Calculated properties

At the PBE0-D3(BJ) on r²SCAN+rVV10 geometries level, one He atom in amorphous SiC:H dielectric whose H atomic fraction is 42% (represented by Si₄₀C₄₄H₆₀) (at one cell's lowest site, centred 2.42 Å from the nearest atom of the undisturbed glass, closest contact He to H 2.44 Å) (remark: not checked against measurements; the glass is a bond-switching model) shows a solution energy (from the free gas, negative if bound) of -0.02 eV.
According to PBEsol on r²SCAN geometries, amorphous W₂N with one added Be atom (relaxed from the largest voids, mean over sites) (remark: not checked against measurements; a learned potential made the glass; the glass settled further at some sites) has a solution energy (against bulk Be) of -0.57 eV.